DFT results

* Au3CuIn2Sn6 [P-3m1], (10-10) surface plane, slab thickness = 7.6 Å: GGA-PBEsol average DOS within approximately ±0.2 eV of the Fermi level 0.366 states/eV per atom